Calculated properties

With DFT-HSE06, we obtain for a complex of Si on the N site and H in an interstitial position in β-silicon nitride (#176) (charge +1, spin 1/2, on the N site with 3 Si at a mean 1.74 Å, about Cs symmetry, nucleus: N with 3 Si at 1.72 to 1.75 Å, 2.9 Å from the atom with the most spin, mean of 2 alike) (remark: this charge is never the stable one) an isotropic ¹⁴N hfcc of 7.02 MHz, a dipolar hyperfine coupling T of ¹⁴N (A∥ = A_iso + 2T) of 1.35 MHz, a ¹⁴N nuclear quadrupole coupling constant of -2.47 MHz, an EFG asymmetry parameter η of 0.32, a Voronoi spin population of the atom of 0.025 electrons and a s contribution to the site's PAW-sphere spin magnetisation of 0.003 electrons.
Calculations on a complex of a Sn substitutional on Ga and a Ga-site vacancy in gallium nitride (charge -1, spin 1/2, about C1 symmetry, nucleus: N with 4 Ga at 1.94 to 1.96 Å, 2.97 Å from the atom with the most spin, the higher in isotropic coupling's size of 2 such) with r2SCAN on HSE06 geometries (remark: in a test radical the isotropic part was over 25% off the all-electron value) yield an isotropic ¹⁴N hfcc of 5.69 MHz and a dipolar hyperfine coupling T of ¹⁴N (A∥ = A_iso + 2T) of 2.29 MHz.
With r2SCAN on HSE06 geometries, we obtain for a complex of a C substitutional on N and H in an interstitial position in aluminum nitride (charge +1, spin 1/2, about Cs symmetry, nucleus: N with 4 Al at 1.85 to 1.92 Å, 3.09 Å from the atom with the most spin, mean of 2 alike) (remark: in a test radical the isotropic part was over 25% off the all-electron value) an isotropic ¹⁴N hfcc of 4.43 MHz and a dipolar hyperfine coupling T of ¹⁴N (A∥ = A_iso + 2T) of 2.70 MHz.